Simulation summary

FeGa [P6/mmm, hexagonal] by r2SCAN → formation energy from the elements -0.1 eV atom⁻¹
cubic SrTiO3 [Pm-3m] by r2SCAN → ρ 5.11 g cm⁻³, energy of cohesion 6.45 eV atom⁻¹; vs experimental value: density = 5.12 g/cm³ (perovskite, from unit-cell volume)
Sr3MgCdSb2Te2 [P2/m] by r2SCAN+rVV10 → formation energy from the elements -1.3 eV atom⁻¹
HgIn2GaSnP5 [C2221, orthorhombic] by r2SCAN+rVV10 → hydrogenic donor binding energy 4.4 meV, aB* of a hydrogen-like donor 113.9 Å, static relative permittivity εr screening a point charge 14.3
Cs2KCa2F7 [I4/mmm, tetragonal] by r2SCAN+rVV10 → modulus of rigidity (G) 20 GPa, E-modulus 52 GPa
Hf4N5 [C2/m, monoclinic] by r2SCAN → ρ 11.35 g cm⁻³, energy of cohesion 7.39 eV atom⁻¹, total DOS at the Fermi energy 0.178 per eV per atom
CdGa2SiP4 [I-42m, tetragonal] by r2SCAN → formation energy from the elements -0.4 eV atom⁻¹
Li3BiO3 [R-3] by HSE06 → calculated energy band gap 3.7 eV
Fe3Ga2 [C2/m] by r2SCAN → ΔE vs. competing phases 46 meV per atom, total DOS at the Fermi energy 0.47 per eV per atom
La2CuCoO6 [P21/c, monoclinic] by r2SCAN → ρ 7.16 g cm⁻³, ΔE vs. competing phases -7 meV per atom, energy of cohesion 5.76 eV atom⁻¹
CuScTe [P4/nmm, tetragonal] by r2SCAN+rVV10 → ρ 6.27 g cm⁻³, ΔE vs. competing phases 357 meV per atom, energy of cohesion 4.20 eV atom⁻¹, total DOS at the Fermi energy 0.21 per eV per atom
Ru3Pt [Pmma, orthorhombic] by r2SCAN → bulk modulus 319 GPa